At the r2SCAN on HSE06 geometries level, Sc on Al's site next to Ti on Al's site in wurtzite AlN [P63mc] (charge 0, spin 1/2, about Cs symmetry, nucleus: Al with 4 N at 1.88 to 1.91 Å, 2.98 Å from the atom with the most spin, mean of 2 alike) (remark: the sign means little, as η is near 1) shows a ²⁷Al quadrupolar coupling constant of 2.72 MHz.